Calculated properties

At the r2SCAN level, Pb₃HfTi₂O₉ (space group Cm, #8) shows a computed VBM–CBM gap of 2.57 eV.
According to PBE, BaSrIn₂O₅ (space group Cc, #9) (+1% uniaxial strain along [100]) has a computed VBM–CBM gap of 1.01 eV.
According to HSE06@PBE, ferroelectric LiNbO₃ (space group R3c, #161) (-1.6% uniaxial strain along [0001]) has a computed VBM–CBM gap of 5.47 eV. Experiment gives unstrained LiNbO3 (R3c) an optical gap of 3.7 eV (single crystal).
At the HSE06@PBE level, SiCO4 (space group P2) (-3.6% biaxial strain in the (010) plane, other dimensions held) shows a computed VBM–CBM gap of 9.10 eV.
At the HSE06@PBE level, KMgSb (space group P4/nmm, #129) shows a computed VBM–CBM gap of 1.95 eV.
At the optB88-vdW level, CaFe2Si4O12 (space group C2) (remark: not the ground state) shows a computed VBM–CBM gap of 0.74 eV.
According to GW (G0W0@PBEsol), AlTaO₄ (space group P-4m2, #115) has a computed VBM–CBM gap of 4.81 eV.
According to GW (G0W0@LDA), Al₃SbAs₂ (space group P3m1, #156) (+2.25% shear strain between [11-20] and [1-100]) has a computed VBM–CBM gap of 0.88 eV.
At the HSE06 level, Cd₄SSe₂Te (space group Pmm2, #25) (-2% uniaxial strain along [010]) shows a computed VBM–CBM gap of 1.06 eV.
At the SCAN level, TiNbAlC (space group P-6m2) (P-6m2 order with 0% unlike pairs) shows a computed VBM–CBM gap of 0.00 eV.
According to PBE, MoReS₂Te₂ (space group Pm, #6) has a computed VBM–CBM gap of 0.00 eV.
At the GW (G0W0@PBE) level, Li₃PS₂Se₂ (space group Fmm2, #42) (-4.5% uniaxial strain along [001]) shows a computed VBM–CBM gap of 3.16 eV.
At the rev-vdW-DF2 level, HfZrTiN3 (space group P3m1) shows a computed VBM–CBM gap of 0.00 eV.
According to PBE, Mg₄H₇F (space group Amm2, #38) (-1% uniaxial strain along [010]) has a computed VBM–CBM gap of 3.89 eV.
According to HSE06, MgZnO₂ (space group P3m1, #156) has a computed VBM–CBM gap of 3.01 eV. As measured, Mg0.5Zn0.5O (alloy) has a band gap of 4.5 eV (film).
At the LDA level, BaMg14Ga (space group Amm2) (+1% biaxial strain in the (010) plane) shows a computed VBM–CBM gap of 0.00 eV.
At the HSEsol level, tetragonal rutile SnO₂ (+1.2% biaxial strain in the (110) plane) shows a computed VBM–CBM gap of 2.41 eV. As measured, unstrained SnO2 (P42/mnm) has a band gap of 3.6 eV (bulk).
According to r2SCAN+rVV10, Li₂FeCoP₂ (space group P-4m2, #115) (+1% biaxial strain in the (001) plane, other dimensions held) has a computed VBM–CBM gap of 0.00 eV.
At the PBE+D3(BJ) level, WS₃ (space group P4/nmm, #129) shows a computed VBM–CBM gap of 0.00 eV.
According to PBEsol, CuGaAsCl (space group Cc, #9) (+0.75% uniaxial strain along [010]) has a computed VBM–CBM gap of 0.22 eV.
At the HSEsol level, KScZr2O6 (space group Amm2) shows a computed VBM–CBM gap of 5.07 eV.
At the PBE level, MnFeNi₂ (space group P4/mmm, #123) (-1% biaxial strain in the (001) plane) shows a computed VBM–CBM gap of 0.00 eV.
At the HSEsol level, InScZnO₄ (space group R3m, #160) (on the lattice of InGaZnO4) shows a computed VBM–CBM gap of 3.74 eV.
According to PBEsol+D3(BJ), SnSiO₄ (space group P6₃, #173) (-3% biaxial strain in the (0001) plane) has a computed VBM–CBM gap of 2.94 eV.